DFT results

scalar-relativistic CCSD(T) gives a pair of neutral Li and Ba atoms in vacuum (lowest electronic state found, head-on collision, by centre-of-mass energy) (remark: not checked against measurements; less sure, as one determinant describes the pair poorly) a classical turning point at 300 eV of 0.560 angstrom.
scalar-relativistic r2SCAN gives a pair of neutral Ni and Cs atoms in vacuum (lowest electronic state found, relative to the separate atoms) (remark: not checked against measurements) an interaction energy ΔE_int at 1.3 Å of 36.43 eV, an interaction energy ΔE_int at 1.4 Å of 22.45 eV, an interaction energy ΔE_int at 1.5 Å of 13.48 eV, an interaction energy ΔE_int at 1.6 Å of 7.732 eV, an interaction energy ΔE_int at 1.8 Å of 1.869 eV and an interaction energy ΔE_int at 2 Å of -0.183 eV.
r2SCAN+rVV10 gives one HF molecule in a-Si:H with 10 at.% H (H12Si108 model) (at one cell's bottleneck, in a ring of 10 Si atoms, centred 2.08 Å from the nearest atom of the undisturbed glass, closest contact H to Si 2.29 Å) (remark: a learned potential made the glass; for the intact gas, which may also react with the glass) a jump length across the barrier of 4.6 angstrom, a maximum host-atom displacement between the endpoints of the migration step of 0.2 angstrom, an activation energy for that single hop out of the shallower well (coarser computational settings) of 2.78 eV and a single-jump Ea from the more stable side (coarser settings) of 3.38 eV.
B2GP-PLYP-D3(BJ)//ωB97X-D3(BJ) gives electron-attachment-induced dissociation of gaseous CoH into Co⁻ and a neutral hydrogen atom (remark: not checked against measurements; the double hybrid and the other functionals disagree; spin-contaminated; an electronic state is unsure) a thermochemical threshold at 0 K of 0.98 eV.
CCSD(T)//ωB97X-D3(BJ) gives the gas-phase dissociative electron attachment e⁻ + AlH(iPr) → Al(iPr) + H⁻ (remark: not checked against measurements) a thermochemical threshold at 0 K of 1.24 eV.
scalar-relativistic r2SCAN predicts that an isolated pair of neutral C and F atoms (lowest electronic state found, relative to the separate atoms) (remark: not checked against measurements) has an interaction energy ΔE_int at 0.05 Å of 11171.2 eV, an interaction energy ΔE_int at 0.07 Å of 7152.6 eV, an interaction energy ΔE_int at 0.1 Å of 4286.9 eV, an interaction energy ΔE_int at 0.125 Å of 3017.6 eV, an interaction energy ΔE_int at 0.15 Å of 2214.2 eV and an interaction energy ΔE_int at 0.2 Å of 1302.2 eV.
scalar-relativistic ωB97M-V gives a pair of neutral H and Ca atoms in vacuum (lowest electronic state found, relative to the separate atoms) (remark: not checked against measurements) an interaction energy ΔE_int at 0.05 Å of 4120.8 eV, an interaction energy ΔE_int at 0.07 Å of 2638.7 eV, an interaction energy ΔE_int at 0.1 Å of 1580.1 eV, an interaction energy ΔE_int at 0.125 Å of 1120.5 eV, an interaction energy ΔE_int at 0.15 Å of 837.0 eV and an interaction energy ΔE_int at 0.2 Å of 519.7 eV.
r2SCAN+rVV10//rev-vdW-DF2 gives NO adsorbed on Mo(110) (1.12 nm² cell) (remark: at best metastable in rev-vdW-DF2; lies above a mixture of thinner and denser layers in rev-vdW-DF2) a mean adsorption energy per adsorbate at 15.2 per nm² (negative values mean binding) of -2.47 eV.
r²SCAN gives an O atom (bonded to 1 In and 3 Zn; 3.76 Å from the defect) at an O vacancy holding two H (charge 0; as two H on metals; the missing O was bonded to 2 In and 1 Ga; nearest metals Ga at 1.8 Å, In at 2.1 Å, In at 2.4 Å, Ga at 3.4 Å and Zn at 3.5 Å) in amorphous indium gallium zinc oxide with an atomic ratio of In:Ga:Zn = 3:1:2 (remark: such values missed their lab check; a learned potential made the glass; the sign means little, as η is near 1) a ¹⁷O quadrupole coupling C_Q (eQV_zz/h) of 2.40 MHz and an EFG asymmetry parameter η of 0.90.
CCSD(T)//ωB97X-D3(BJ) predicts that the gas-phase dissociative electron attachment e⁻ + CH2=CF → CF⁻ + CH2 (parent molecule: 1-fluorovinyl radical) (remark: not checked against measurements) has a thermochemical threshold at 0 K of 4.87 eV.
PBE0-D3(BJ) on r2SCAN+rVV10 geometries gives the reaction B-O + NH3 → B-NH2 + H-O of one molecule with one B-O bond in Si30B8O72 glass (a borosilicate with cation ratio B:Si = 4:15) (at one 1.36 Å bond picked as typical, with the attacked B bonded to 3 O, and the leaving O to 1 B and 1 Si at an angle of 145° to the bond) (remark: barely checked against measurements; the glass is a bond-switching model; other bonds change too; probably about 0.2 eV too low, to judge by coupled cluster on molecules; includes the molecule's move from another atom, where it may react more easily) a transition-state energy above the molecule's lowest state beside the bond of 1.83 eV.
r2SCAN+rVV10 gives Si0.5Ge0.5(100)-(2×1) with one H on each dimer atom, after exchanging 0.8 H per nm² for F (1.23 nm² cell) (remark: from a provisional projection; one random arrangement of the alloy) a mean ICOHP prior to modification of the retained back-bonds to Ge and Si neighbours, for surface Si later bound to 1 newly introduced F of -5.32 eV and a bond-averaged ICOHP after surface treatment for the surviving backbonds to Ge and Si of a surface Si atom with 1 newly attached F of -5.45 eV.
HSE06 ΔSCF on r2SCAN geometries predicts that Al on Hf's site next to F on O's site in monoclinic HfO2 (P21/c) (charge 0, on the O site with 3 Hf at 2.04 to 2.14 Å, atom: Hf with 6 O at 2.03 to 2.22 Å and 1 F at 2.16 Å, 2.2 Å from the defect) (remark: such values missed their lab check, which had only other elements; the frozen core may make Hf's shifts 10 to 20% too large) has a Hf 4f BE shift vs. pristine crystal of 0.34 eV.
ωB97M-V//ωB97X-D3(BJ) gives the gas-phase dissociation MeNHNH2⁺ → NHMe + NH2⁺ (parent molecule: methylhydrazine) (remark: not checked against measurements) a dissociation energy at 0 K of 6.34 eV.
ωB97X-D3(BJ) predicts that gaseous Ru(CO)2(PMe3)⁻ (doublet, anion of: dicarbonyl(trimethylphosphine)ruthenium) has a stockholder (Hirshfeld) charge on Ru of -0.09 e, a stockholder (Hirshfeld) charge on each carbon monoxide ligand of -0.43 e, a Hirshfeld charge on the trimethylphosphine ligand of -0.04 e, a Hirshfeld spin on Ru of 0.64, a Hirshfeld α − β electron population per carbonyl ligand of 0.13 and a trimethylphosphine ligand spin population (Hirshfeld analysis) of 0.10.
optB88-vdW//rev-vdW-DF2 gives the reaction N2* → 2 N* on Al-terminated θ-CuAl2(001) (remark: the same calculation in rev-vdW-DF2 missed its lab check; the surface itself rearranges) an energy barrier for the surface reaction from the adsorbed initial state of 0.70 eV.